With hybrid DFT (HSE06), we obtain for a carbon atom occupying a silicon lattice site complexed with a missing nitrogen atom in beta-Si3N4 in P63/m, #176 (charge -2, spin 1/2, on the N site with 3 Si at a mean 1.74 Å, about C1 symmetry) a net unpaired spin on all carbon atoms combined of 0.70 electrons, a net unpaired spin on all nitrogen atoms combined of 0.19 electrons and a net unpaired spin on all silicon atoms combined of 0.12 electrons. With B2GP-PLYP-D3(BJ)//ωB97X-D3(BJ), we obtain for the gas-phase dissociative ionization e⁻ + SnMe2Et → SnMeEt + CH3⁺ + 2 e⁻ (remark: not checked against measurements) a thermochemical reaction threshold ΔE(0 K) of 11.36 eV. With r2SCAN+rVV10//rev-vdW-DF2, we obtain for the reaction Ru(cymene)(chd)* → Ru(cyclo[CH2CHCHCHCHCH])(cymene)* + H* on Ru(10-11) (chd: 1,3-cyclohexadiene, cymene: p-cymene) (remark: the same calculation in rev-vdW-DF2 missed its lab check; a lower path, on which other bonds change too, may exist) an activation energy from the adsorbed reactant of 0.75 eV and an Ea,app (from the gas-phase reactant) of -1.75 eV. With r2SCAN+rVV10, we obtain for the etch step (*O)2ZrF2 + HCl(g) → (*O)ZrClF2···*OH (HCl adding across the Zr-O back bond; once the site has reacted with 1 HF; Zr in place of the reacting Si atom; the site also has a dative bond to *OH) on α-cristobalite SiO2(101) with 4.9 single silanols per nm² (1.63 nm² cell) (remark: charges from the smooth valence density) a net atomic charge of the reacting Zr in the TS from Bader analysis of 2.74 e, a net atomic charge of the reacting O in the TS from Bader analysis of -1.46 e, a net atomic charge of the reacting Cl in the TS from Bader analysis of -0.53 e and a net atomic charge of the reacting H in the TS from Bader analysis of 0.48 e. With PBEsol on HSE06 geometries, we obtain for a missing carbon atom complexed with a missing silicon atom in 3C-SiC in F-43m, #216 (3C polytype, charge 0, spin 1, about C3v symmetry, nucleus: C with 3 Si at 1.83 Å, with the most spin, mean of 3 alike) an isotropic ¹³C hyperfine coupling constant of 57.3 MHz, a ¹³C anisotropic hyperfine parameter b (A∥ = a + 2b) of 19.9 MHz and a spin density integrated over the atom's Voronoi cell of 0.473 electrons. With optB88-vdW on rev-vdW-DF2 geometries, we obtain for an ordered monolayer of the phosphonic acid C4H11O3P (R-PO(OH)2 → RPO3H* + ½ H2, R = butyl) on (110) face of bare molybdenum (3.58 molecules per nm², 1 per cell) (remark: not checked against measurements; noisy by about 0.05 eV) a work function of the bare surface of 4.85 eV. Calculations on the gas-phase dissociation ZnEt(OSiH3) → ZnEt + SiH3O with ωB97M-V//ωB97X-D3(BJ) (remark: not checked against measurements) yield a 0 K bond dissociation energy of 4.60 eV. With RPA+rSE@PBEsol//r2SCAN+rVV10, we obtain for adsorbed H2S on an unsupported WS2 monolayer (coverage 0.72 per nm², intact) (remark: not checked against measurements) an E_ads (negative for stable adsorption) of -0.16 eV. With transition-state theory on ωB97M-V//r2SCAN+rVV10, we obtain for H2 adsorbed on a full inhibitor layer of acetic acid (bound by AcOH + OH* → C2H3O2* + H2O; 6.7 per nm²) on amorphous HfO2 with 6.7 OH/nm² (1.19 nm² cell) (remark: r2SCAN+rVV10 missed its lab check on layers' densities and losses; one patch of a glass that a learned potential made) an Ea(molecular desorption, 250 °C) in the Arrhenius rate law of 0.02 eV, a 150 °C rate constant for desorption as the intact molecule, as log10(k/s⁻¹) of 12.3, a 250 °C rate constant for desorption as the intact molecule, as log10(k/s⁻¹) of 12.3, a 350 °C rate constant for desorption as the intact molecule, as log10(k/s⁻¹) of 12.3 and a 450 °C rate constant for desorption as the intact molecule, as log10(k/s⁻¹) of 12.3. With rev-vdW-DF2, we obtain for solid C11H23PSi (SMILES C[Si](C)(C)P1C2CCCC1CCC2) (molecular crystal, space group P21/c, 4 formula units per primitive cell) a dens. of 1.200 g/cc and a cell edge length parallel to the unique axis of 9.382 Å. Calculations on antipolar orthorhombic (Pbca) Hf0.5Zr0.5O2 with Y on 6.25% of the cation sites and compensating vacancies on 1.56% of the O sites (clamped to the polar phase's (111) plane at -1% biaxial strain, in its own lowest orientation, one quasi-random Hf15Zr15Y2O63 cell) with DFT (LDA) (remark: not checked against measurements) yield a shortest lattice parameter of the pseudocubic cell of 4.969 Å, an intermediate pseudo-cubic cell parameter of 5.028 Å and a length of the longest pseudocubic cell edge of 5.183 Å. Calculations on SiOC(CH3)(CHC(CH3)(O))_ad → acac_ad + Si_ad on copper (111) (acac: acetylacetonate) with r2SCAN+rVV10//rev-vdW-DF2 (remark: the same calculation in rev-vdW-DF2 missed its lab check) yield an activation energy from the adsorbed reactant of 0.71 eV. With DFT-PBEsol, we obtain for tetragonal (P42/nmc) HfO2 with Ba on 3.12% of the cation sites and compensating vacancies on 1.56% of the O sites (clamped to the polar phase's (111) plane at 0% biaxial strain, in its own lowest orientation, one quasi-random Hf31BaO63 cell) (remark: the same calculation in r2SCAN+rVV10 missed its lab check; the tetragonal cell is distorted, and is tetragonal only on average) a total energy relative to the ferroelectric orthorhombic (Pca2_1) film of 44.2 meV per formula unit. Calculations on the gas-phase reaction TaCl4(OPh) → TaCl4 + OPh with a collision-limit estimate on ωB97M(2)//PBE0-D3(BJ) (remark: not checked against measurements) yield a log10(k∞,max/s⁻¹) at 200 °C of -16.3, a log10(k∞,max/s⁻¹) at 300 °C of -10.0 and a log10(k∞,max/s⁻¹) at 400 °C of -5.7. Calculations on a Ga atom (bonded to 5 O; to 6 O without the defect; 2.58 Å from the defect) at an O vacancy (charge +2; the missing O was bonded to 4 Ga; nearest metals Ga at 1.9 Å, Ga at 2.1 Å, Ga at 2.4 Å, Ga at 2.6 Å and Ga at 3.1 Å) in amorphous form of Ga2O3 with HSE06 on r2SCAN geometries (remark: such values missed their lab check; a learned potential made the glass) yield a ⁷¹Ga quadrupolar coupling constant C_Q of 17.2 MHz. Calculations on an iridium interstitial in IrSi in Pnma, #62 with DFT-PBEsol (remark: the same calculation in r2SCAN missed its lab check on diffusion in compounds; the perfect crystal would probably distort at 0 K; the crystal distorts easily, so it may depend on the cell) yield a migration barrier along b of 1.78 eV. With DFT (r2SCAN), we obtain for a ruthenium atom occupying a gallium lattice site in GaAs (charge +1) a separation between the ruthenium atom and each of its 4 nearest arsenic atoms of 2.37 Å and a force constant k of the Ru–As stretch (4 nearest As atoms) of 9.3 eV/Å². With ωB97M-V//ωB97X-D3(BJ), we obtain for the W(O)H + O channel of gas-phase WO2H dissociation (remark: not checked against measurements) a 0 K bond dissociation energy of 7.22 eV. Calculations on the vacancy-mediated Al self-diffusion jump in AlZr in Cmcm, #63 (2.64 Å jump with fractional vector 0, -0.14, 0.5) with RPBE + a wind-force scattering model (remark: the same calculation in r2SCAN missed its lab check; not relaxed in its magnetic state; its sign is often wrong in transition metals) yield an electromigration wind-force coefficient K, Z*_wind × ρ, with j parallel to the jump vector (negative = force in the direction of electron flow) of -122 μΩ cm. Calculations on an O atom (bonded to 3 In and 1 Zn; 3.60 Å from the defect) at interstitial H (charge -1; as H on metal; nearest metals Zn at 1.6 Å, Zn at 1.7 Å, In at 2.9 Å, In at 3.1 Å and Zn at 3.3 Å) in amorphous InGaZnO_x (In/Ga/Zn molar ratio 2/1/3) with LAK on r2SCAN geometries (remark: such values missed their lab check; a learned potential made the glass; usually not the lowest form at this charge) yield a ¹⁷O C_Q of 2.95 MHz. With transition-state theory on rev-vdW-DF2//r2SCAN+rVV10, we obtain for the reaction BCl3 → BCl2* + Cl* on buckled-dimer p(2×2) phase of the clean Si0.5Ge0.5 (100) face (1.22 nm² cell, gas at 10 Pa) (remark: this method missed its lab check on sticking probabilities; no saddle was found; one random arrangement of the alloy) a base-10 logarithm of the per-site forward rate in s⁻¹ at 250 °C, assuming no reverse reaction of 4.3. With rev-vdW-DF2, we obtain for MoO2I adsorbed on Si-terminated Mo3Si(110) a d_Mo–I of the adsorbed species of 2.93 Å and a longest Mo–O bond in the adsorbed species of 2.03 Å. Calculations on aluminum interstitial in amorphous SrTiO3 (charge +3, mean over cells) with DFT (r2SCAN) (remark: a learned potential made the glass) yield a Bader net charge qB of Al at the initial site of the migration path of 2.56 e, a net magnetic moment (spin) before the hop of 0 μ_B, a distance between Al and the closest neighboring atom in the initial configuration for migration of 1.78 Å and an initial-state strain energy of the glass matrix for migration of 5.92 eV. Calculations on Mn substituting for Ti at the (011) twin boundary in C54 TiSi2 (3.53 solute atoms per nm², with a the shortest axis and c the longest) with PBEsol + Landauer transport (remark: the same calculation in r2SCAN missed its lab check on pure metals' clean boundaries; the solute hardly binds there; the solute's site lies off the boundary plane; what a magnetic solute adds depends strongly on the functional; the functionals differ on the solute's moment; may not be converged; its magnetic state is unsure) yield a spin-resolved specific resistance (spin up) of 4.33 fΩ m² and an AR_↓ of 4.27 fΩ m².